Formula  Symmetry  Case  Method  Remark  Result
Fe2BaSe4  I4/m, tetragonal  -  MACE-MPA-0 (machine-learned potential)  not the ground state; without LO-TO splitting  maximum zone-center phonon frequency (no LO-TO splitting) 351 1/cm
ordered In0.5Ga0.5Te  I4/mcm, tetragonal  -1% uniaxial deformation along [100]  MACE-MPA-0 (machine-learned potential)  -  V/N 31.3 Å³ per atom
AlB2N3  I-4m2, tetragonal  +2.25% biaxial strain in (110), no Poisson relaxation  HSE06+BSE  -  ground-state direct-exciton binding energy 0.311 eV; n_BSE(589 nm) 2.196
Zr2Ge  I4/mcm  -  MACE-MPA-0 (machine-learned potential)  -  bulk modulus 114 GPa
CrY2N  R-3m, rhombohedral  -  PBEsol+SOC  -  DOS near EF (about ±0.2 eV) 0.954 states/eV per atom; highest spin moment of any atom 3.765 μB; magnitude of the largest atomic orbital magnetic moment 0.024 μB
ordered Mg0.5Zn0.5Pt3  Fm-3m, cubic  -  WC  -  V/N 14.9 Å³ per atom
B2CS  I-42d  -  PET-OMat-S (machine-learned potential)  -  bulk modulus 216 GPa
Au6PdLi  I4/mmm, tetragonal  -  PET-OMat-S (machine-learned potential)  -  C44 28.42 GPa; Poisson's ratio (Hill) 0.420; longitudinal sound velocity vl (polycrystalline) 3.023 km/s; aggregate shear-wave velocity VS 1.124 km/s; Debye temperature derived from elastic moduli 147.6 K